Calculations on Ni$_{3}$Co$_{3}$FeMn in P4mm (+1.5% uniaxial strain along [001]) with MEAM (force field) yield a volume of 11.3 Å³ per atom.